Calculated properties

| compound | space group | system | functional | surface energy γ [J/m^2] |
|---|---|---|---|---|
| Zr3Cd | Pm-3m, #221 | (111)-oriented surface, 10.1 Å film | PET-OMat-S (machine-learned potential) | 1.43 |